## glassy InGaZnO4, O atom (bonded to 1 In, 2 Ga and 2 Zn; 3.25 Å from the defect) at interstitial H (charge +1; as a hydroxyl; nearest metals Zn at 2.3 Å, In at 2.5 Å, Zn at 2.6 Å, Ga at 2.6 Å and Zn at 2.8 Å)
r2SCAN results
remark: such values missed their lab check; a learned potential made the glass
¹⁷O C_Q: 2.29 MHz
asymmetry ηQ of the quadrupole coupling tensor: 0.23